Computed values

* HfTi5C3N3 [P4mm], neutral C-on-N antisite (site 3 of 3), 48-atom cell: r²SCAN density of states within about 0.4 eV of the Fermi level 0.290 states/eV per atom
* L12 TiRh3, point defect Pb_Ti, on 1 of 8 sublattice sites: r2SCAN+SOC density of states within about 0.4 eV of the Fermi level 0.819 states/eV per atom
* rhombohedral Y3Rh2 [R-3], point defect N_i (q = 0), periodic cell with 30 atoms: OFR2 density of states within about 0.4 eV of the Fermi level 0.612 states/eV per atom
* cubic Y3NpH8 [Pm-3m]: GGA-PBEsol (remark: not the ground state) density of states within about 0.4 eV of the Fermi level 0.530 states/eV per atom, spin polarisation near the Fermi level 52.28 %, shear modulus (Hill average) 49.12 GPa, Young's modulus (Hill average) 124.0 GPa, highest zone-centre vibration of the computed cell 1135 cm⁻¹, largest spin moment on one atom 2.959 μB